Simulation summary

* the gas-phase ion-pair formation e⁻ + CF3OCH3 → CF3⁻ + OCH3⁺ (rearranged) + e⁻, parent molecule: methyl trifluoromethyl ether: PBE0-D3(BJ)//ωB97X-D3(BJ) (remark: not checked against measurements) minimum energy thermochemically required for the reaction at 0 K 10.08 eV